{"compound": "delta-Al3Ni2", "system": "strained +0.75% in shear between [1-100] and [0001]", "method": "EAM (force field)", "strain energy [meV atom⁻¹]": 0.055, "shear stress component [GPa]": 0.147}
{"compound": "hexagonal iron germanide", "space_group": "#191", "system": "uniaxially strained by -3% along [0001]", "method": "MACE-MPA-0 (machine-learned potential)", "strain energy [meV atom⁻¹]": 10.35, "applied uniaxial stress (σ > 0 for tension) [GPa]": -7.897}
{"compound": "KNiO6I", "space_group": "#149", "system": "uniaxially strained by +2.4% along [0001]", "method": "DFT-PBEsol", "strain energy [meV atom⁻¹]": 0.927, "applied uniaxial stress (σ > 0 for tension) [GPa]": 1.192}
{"compound": "VNi6Si", "space_group": "P4/mmm", "system": "-1.6% uniaxial strain along [100]", "method": "MACE-MPA-0 (machine-learned potential)", "strain energy [meV atom⁻¹]": 1.944, "applied uniaxial stress (σ > 0 for tension) [GPa]": -3.517}